{"formula": "Pt2Pb", "sg": "Fd-3m", "xc": "DFT (PBE)", "magnetic moment per atom [μB/atom]": 0.00}
{"formula": "AgBa₃O₆Ta", "sg": "R3̄c", "xc": "DFT (r2SCAN)", "formation energy from the elements [eV atom⁻¹]": -2.75}
{"formula": "AlBe₃Ga₇I₁₆", "sg": "P1", "case": "(201̄) surface, against: Si", "xc": "r2SCAN+rVV10", "ionisation energy I at the semilocal level [eV]": 5.61, "CBM depth below vacuum (semi-local functional) [eV]": 3.10}
{"formula": "Ba₂BiNZn", "sg": "P2₁/m", "case": "(001) surface", "xc": "r2SCAN+rVV10", "surface energy [J m⁻²]": 0.56}
{"formula": "BeLi₂O₂", "sg": "I4̄2d", "xc": "G0W0@r2SCAN", "minimum direct G0W0 band gap (r2SCAN starting point) [eV]": 9.98, "smallest vertical gap minus band gap by single-shot GW on r2SCAN orbitals [eV]": 0.00}
{"formula": "AuNb₅Sb₂", "sg": "P4̄m2", "xc": "DFT (PBEsol)", "theoretical density [g/cm³]": 10.34, "electronic DOS g(E_F) [per eV per atom]": 0.61}
{"formula": "AcIr", "sg": "Cmcm", "case": "no spin", "xc": "r2SCAN+rVV10", "formation energy from the elements [eV atom⁻¹]": -0.61}
{"formula": "As₂BaPt₂", "sg": "P4/nmm", "case": "(201) surface", "xc": "DFT (r2SCAN)", "work function φ [eV]": 3.96}
{"formula": "BReSiW", "sg": "Cmcm", "xc": "DFT (r2SCAN)", "calculated electronic band gap [eV]": 0.00}
{"formula": "fluorite-type lutetium dihydride", "sg": "Fm3̄m", "case": "(111) surface", "xc": "DFT (PBE)", "surface energy [J m⁻²]": 0.85}
{"formula": "Ge₄Mo₃Si₂", "sg": "Pnma", "case": "H at an interstitial site", "xc": "DFT (r2SCAN)", "H–host binding energy for a single guest atom [eV]": -0.88, "relaxation volume of one H interstitial [Å³]": 3.1, "ΔM_tot of the cell on adding one H atom [μB]": 0.00}
{"formula": "CaLiPtSb", "sg": "F4̄3m", "case": "(111) surface", "xc": "DFT (r2SCAN)", "surface energy [J m⁻²]": 0.62}
{"formula": "indium monobromide", "sg": "Cmcm", "case": "(010) surface", "xc": "r2SCAN+rVV10", "surface energy [J m⁻²]": 0.20}
{"formula": "HO–Si–O–Si(O)(O)–CH₃ surface dimer under +1.5% strain", "xc": "VASP (PBE, initial state)", "left-atom Si 2p core level shift [eV]": 0.84, "Si 2p CLS (right atom) [eV]": 1.18}
{"formula": "ordered Sn₀.₅Ge₀.₅O", "sg": "P2₁", "xc": "vdW-DF3-opt2", "magnetic moment per atom [μB/atom]": 0.00}
{"formula": "KBa3(N3)Te3", "sg": "P2/m", "xc": "DFT (r2SCAN)", "magnetic moment per atom [μB/atom]": 0.00}
{"formula": "potassium manganate(V)", "sg": "I4̄2m", "xc": "r2SCAN+U", "theoretical density [g/cm³]": 2.69, "E_hull (compound itself excluded from the hull) [meV/atom]": 67, "experimental value": "K3MnO4 (phase not stated): density = 2.78 g/cm³"}
{"formula": "phosphorus-doped WS₂ with a dopant concentration of 10^18 cm⁻³, grown at 600 °C and anion share 0.1", "xc": "VASP (PBEsol with hybrid band edges)", "remark": "an upper limit", "base-10 logarithm of the compensating charge per cubic centimeter": 12}
{"formula": "B19 WIr", "sg": "Pmma", "xc": "DFT (r2SCAN)", "magnetic moment per atom [μB/atom]": 0.00}
{"formula": "BaH₆LaMn", "sg": "F4̄3m", "xc": "DFT (r2SCAN)", "hydrogenic donor binding energy [meV]": 21.55, "effective donor Bohr radius a_D [angstrom]": 14.0, "static permittivity ε_s in the screened Coulomb potential of a point charge": 23.5}
{"formula": "Si: the Si(001) surface with 4 N and 2 H added, structure 9a5bde", "xc": "DFT (r2SCAN)", "E − E_start [eV]": -1.22}
{"formula": "Pd6As2P", "sg": "I4/mmm", "xc": "DFT (r2SCAN)", "theoretical density [g/cm³]": 9.55, "cohesive energy per atom [eV atom⁻¹]": 4.10, "electronic DOS g(E_F) [per eV per atom]": 0.502}
{"formula": "Li₃NbSe₄", "sg": "P4̄3m", "xc": "r2SCAN+rVV10", "theoretical density [g/cm³]": 3.02, "E_hull (compound itself excluded from the hull) [meV/atom]": 74, "cohesive energy per atom [eV atom⁻¹]": 3.92}
{"formula": "C₂PtTi₃", "sg": "P6₃/mmc", "xc": "DFT (r2SCAN)", "calculated electronic band gap [eV]": 0.00}
{"formula": "nickeline (NiAs)", "sg": "P63/mmc", "case": "(10-10) surface", "xc": "RPBE", "RPBE-calculated hydrogen adsorption energy ΔE_H* [eV]": 0.13}
{"formula": "MgNi₂Sr₂", "sg": "P4/mbm", "case": "(001) surface", "xc": "DFT (r2SCAN)", "work function φ [eV]": 2.34}
{"formula": "kyawthuite (BiSbO4)", "sg": "C2/c", "case": "Ge on Sb's site", "xc": "r2SCAN, against HSE06's band edges", "dopant's acceptor transition level relative to the VBM [eV]": 0.96, "depth of the defect's deepest level from the nearer band edge [eV]": 0.96}
{"formula": "6 µm of 4H-BP, doped to 2e15 cm⁻³", "xc": "DFT (PBEsol)", "energy above the parent binary compounds [meV/atom]": 2.0}
{"formula": "CN|Si1Ge1Si1|H with 20×10¹² holes per cm²", "xc": "Our DFT code (LDA, charged gate)", "Stark shift of the band gap [meV]": -8}
{"formula": "mercury difluoride", "sg": "P3̄m1", "case": "(101̄3) surface", "xc": "rev-vdW-DF2", "remark": "perhaps lowered by a distortion", "surface energy [J m⁻²]": 0.13}
{"formula": "AgTi2NbS6", "sg": "R-3", "xc": "r2SCAN+rVV10", "atomic volume [Å3/atom]": 19.3}
{"formula": "BrGaTe", "sg": "Pnnm", "case": "(010) surface", "xc": "r2SCAN+D4", "surface energy [J m⁻²]": 0.10}